DFT results

Within r²SCAN, RuBe2H6 (Fm-3m, cubic) is found to have an energy of formation of 0.14 eV/atom.
Within MACE-MPA-0 (machine-learned potential), In4CuP4Se (R3m, rhombohedral) is found to have a bulk modulus of 57 GPa.